With PBEsol, we obtain for a thin (0001)-oriented layer of CrCo3 (thickness ≈ 8 Å, Ir substituted for the outermost Co) (remark: doubtful) a maximum atom-resolved spin moment of 0.422 μ_B.
Calculations on the (100) surface of LiAgSO4 [I-4] (5.1 Å film) with r2SCAN yield a computed band-gap energy of 3.41 eV.
Calculations on Se substituting for I in Cd2As3I [C2/c] (16.7% Se) with r2SCAN (remark: doubtful: the cells may differ in a second way, such as a distortion that only some of them made, so their differences needn't come from the stated change) yield a mean distance between the dopant and its 2 nearest neighbours of 2.705 Å.
Calculations on the (001) surface of TiV5W6 [Immm] (19.5 Å film) with r2SCAN yield an average nearest-neighbour interatomic distance of 2.632 Å, a film thickness (nucleus to nucleus) of 17.42 Å and a minimum nearest-neighbour distance of 2.587 Å.
Calculations on the (001) surface of BiBO3 [P21/c] (7.9 Å film) with sX-LDA yield an electron affinity of 2.43 eV.
With r2SCAN, we obtain for a neutral Pt monovacancy (V_Pt) in Zr2PtGa2 [#127] (simulation box of 30 atoms) an electronic DOS in a window of about ±0.4 eV centered on the Fermi energy of 0.464 states/eV per atom.
With r2SCAN, we obtain for the (110) surface of Ta2AuAl [#99] (film 4.0 angstroms in thickness) an electronic DOS in a window of about ±0.2 eV centered on the Fermi energy of 0.863 states/eV per atom.
With vdW-DF-cx, we obtain for Sr3Mg3Sn2O [#1] (remark: doubtful: it includes the strain energy of another functional's geometry) a Sr6Sn2O–Mg6Sn2O mixing energy (P-3m1 endmembers as reference) of -30.55 meV atom⁻¹.
Calculations on the (110) surface of Ti5Rh4Pt [#123] (film 8.2 angstroms in thickness) with LDA (remark: doubtful: it includes the strain energy of another functional's geometry) yield a surface energy of 2.51 J m-2.
Calculations on Zr replacing Lu (Zr_Lu) in Ba2Lu2O5 [#123] (on 1 of 8 sublattice sites) with ωB97X (remark: doubtful) yield a computed widest DOS gap near the Fermi level E_F of 4.777 eV.
With HSE03, we obtain for the (11-20) surface of RbAlPH [#186] (film 9.9 angstroms in thickness) an ionisation energy of 3.74 eV.
With PBEsol, we obtain for the (110) surface of SrCa3Zn2 [#99] (film 7.9 angstroms in thickness) a vacuum work function of 2.90 eV.